Calculated properties

With hybrid DFT (HSE06), we obtain for Cl<sub>O</sub> in orthorhombic lead monoxide a (1+/0) thermodynamic transition level above the valence band edge of 2.96 eV and a (1+/0) thermodynamic transition level below the conduction band edge of 0.00 eV.

Calculations on Ca<sub>Y</sub> in CaY<sub>2</sub>O<sub>4</sub> in Cmcm with r²SCAN with HSE06 band edges (remark: further charges may be stable) yield a (0/1−) thermodynamic transition level above the valence band edge of 0.97 eV and a (0/1−) thermodynamic transition level below the conduction band edge of 3.75 eV.

With hybrid DFT (HSE06), we obtain for Li<sub>Cd</sub> in ordered Cd<sub>0.5</sub>Zn<sub>0.5</sub>Te in P-4m2 a (0/1−) thermodynamic transition level above the valence band edge of 0.06 eV and a (0/1−) thermodynamic transition level below the conduction band edge of 1.76 eV.

With PBE0, we obtain for Ga on Hf's site next to La on Hf's site in HfZrO4 in Pc (an ordered alloy) (remark: the host may rearrange around Ga_Hf–La_Hf(0)) a (0/2−) thermodynamic transition level above the valence band edge of 1.96 eV.

Calculations on V<sub>Te</sub> in wurtzite beryllium telluride with hybrid DFT (HSE06) (remark: further charges may be stable) yield a (2+/1+) thermodynamic transition level above the valence band edge of 1.21 eV, a (2+/1+) thermodynamic transition level below the conduction band edge of 1.71 eV, a (1+/0) thermodynamic transition level above the valence band edge of 1.32 eV, a (1+/0) thermodynamic transition level below the conduction band edge of 1.60 eV, a (0/2−) thermodynamic transition level above the valence band edge of 1.99 eV and a (0/2−) thermodynamic transition level below the conduction band edge of 0.93 eV.

Calculations on N<sub>i</sub> in LiSi<sub>2</sub>N<sub>3</sub> in Cmc2<sub>1</sub> with hybrid DFT (HSE06) (remark: further charges may be stable) yield a (2+/1+) thermodynamic transition level above the valence band edge of 0.78 eV, a (2+/1+) thermodynamic transition level below the conduction band edge of 5.72 eV, a (1+/0) thermodynamic transition level above the valence band edge of 2.55 eV, a (1+/0) thermodynamic transition level below the conduction band edge of 3.95 eV, a (0/1−) thermodynamic transition level above the valence band edge of 2.72 eV and a (0/1−) thermodynamic transition level below the conduction band edge of 3.78 eV.

With hybrid DFT (HSE06), we obtain for Mg<sub>Al</sub> in Cu<sub>2</sub>InAlTe<sub>4</sub> in I-42m a (0/1−) thermodynamic transition level above the valence band edge of 0.05 eV and a (0/1−) thermodynamic transition level below the conduction band edge of 1.15 eV.

Calculations on Al<sub>Ti</sub> in alpha-PbO2-type titania with hybrid DFT (HSE06) yield a (1+/0) thermodynamic transition level above the valence band edge of 0.67 eV, a (1+/0) thermodynamic transition level below the conduction band edge of 3.52 eV, a (0/1−) thermodynamic transition level above the valence band edge of 0.83 eV and a (0/1−) thermodynamic transition level below the conduction band edge of 3.37 eV.